orthorhombic Mn$_2$Fe$_3$In$_3$ (No. 71); r²SCAN; max. atomic moment 3.78 Bohr magnetons; saturation magnetic polarisation J$_s$ 0.00 T; absolute DOS spin polarization at E$_F$ 0.00 %; energetic preference for ferromagnetism over the lowest-lying alternative ordering -12 meV per magnetic atom
K4CuTeO6 (P-1); r²SCAN+U (remark: the magnetic order is undecided); max. atomic moment 0.68 Bohr magnetons; saturation magnetic polarisation J$_s$ 0.00 T; energetic preference for ferromagnetism over the lowest-lying alternative ordering 0.0 meV per magnetic atom
hexagonal Lu$_3$Th (No. 194); r²SCAN (remark: the magnetic order is undecided); max. atomic moment 0.21 Bohr magnetons; saturation magnetic polarisation J$_s$ 0.09 T; absolute DOS spin polarization at E$_F$ 8 %
TlFeMo2O8 (P-3); r²SCAN+U; max. atomic moment 4.05 Bohr magnetons; saturation magnetic polarisation J$_s$ 0.00 T; energetic preference for ferromagnetism over the lowest-lying alternative ordering -2 meV per magnetic atom